r²SCAN+rVV10//rev-vdW-DF2 predicts that the reaction Ru(CH2CHCHCH2)(PhEt)* → Ru(CH2CHCHCH2)* + PhEt* on Ru(0001) precovered with 7.5 H per nm² (1.59 nm² cell, PhEt: ethylbenzene) (remark: the same calculation in rev-vdW-DF2 missed its lab check on clean surfaces' barriers; the barrier may be far too high, as the path may not begin at the reactant's lowest pose) has a barrier height from the adsorbed reactant to the transition state of 0.41 eV, an E<sub>TS</sub> − E(gas-phase reactant) of -3.21 eV and a coverage-induced shift of the transition-state energy from its clean-surface value, both relative to the gas phase of 0.60 eV.